Calculated properties

GFN1-xTB (tight binding) gives rhombohedral PbSi7C8 (space group #160) an effective mass of electrons of 0.75 mₑ.